Calculated properties

L12 MnNi3 (Pm-3m) was studied in EV93, where its density of states within about 0.4 eV of the Fermi level equals 0.959 states/eV per atom, its spin polarisation near the Fermi level equals 4.63 % and its largest spin moment on one atom equals 3.268 μB. When it is measured, the ordered moment is 3.18 μB (powder, for Mn, ordered, W = 0.905, neutron diffraction).
orthorhombic TiCo2Al (#44) was studied in PET-OMat-S (machine-learned potential) (remark: without LO-TO splitting), where its top optical phonon equals 382 cm-1.
Within DFT-PBEsol, a neutral Ni vacancy defect (site 2 of 3) in tetragonal FeNi7 (#123) (32-atom cell) is found to have a density of states within about 0.4 eV of the Fermi level of 1.240 states/eV per atom, a spin polarisation near the Fermi level of -56.87 %, a net spin moment of the cell of 27.69 μB and a largest spin moment on one atom of 2.852 μB.
The (110) face of CsCl-type SmTl (5.5 Å film) was studied in DFT (r2SCAN) (remark: doubtful: the cells may be in different spin or electronic states, so their differences needn't come from the stated change), where its surface energy equals 0.52 J/m2.